First-principles data

Crystal, Space group, Functional, Density of electronic states g(E) within roughly 0.4 eV on either side of the Fermi level [states/eV per atom], Spin polarization near EF [%], Largest atomic spin magnetic moment [Bohr magnetons]
Fe2MnNi8, "C2/m, no. 12", r2SCAN, 0.744, -59.84, 3.546